Computed values

## InGaZnO₄ (amorphous, quench rate = 270 K/ps), H atom (neighbours Ga at 1.67 Å (which has 4 O), Zn at 1.82 Å (4 O); nearest O at 2.44 and 2.47 Å) at interstitial H (charge -1; as H on metal; nearest metals Ga at 1.7 Å, Zn at 1.8 Å, Zn at 2.6 Å, In at 3.0 Å and Ga at 3.1 Å)
LAK on r²SCAN geometries results
remark: such values missed their lab check, which had only other elements; a learned potential made the glass; usually not the lowest form at this charge
²H NMR quadrupolar coupling parameter C_Q: 0.069 MHz
asymmetry parameter η of the electric field gradient tensor: 0.16